Calculated properties

* Bi4InTe7 [P-3m1, no. 164]: r2SCAN+rVV10, from the optical spectrum plasma frequency of the Drude term 1.13 eV
* Y2ScS3 [P-3m1, no. 164]: r2SCAN, from the optical spectrum plasma frequency of the Drude term 6.30 eV
* Ca2Ni2Cu [Immm, no. 71]: r2SCAN+rVV10, from the optical spectrum plasma frequency of the Drude term 3.89 eV
* Th4AlGe [I422, no. 97]: r2SCAN+rVV10, from the optical spectrum plasma frequency of the Drude term 4.10 eV